Computed values

monoclinic Pb2GeTeSe2 [C2/m]
functional: DFT-LDA
remark: doubtful: it includes the strain energy of another functional's geometry
E_mix (ref. Pb2GeTe3 and Pb2GeSe3, both Immm): 3.711 meV/atom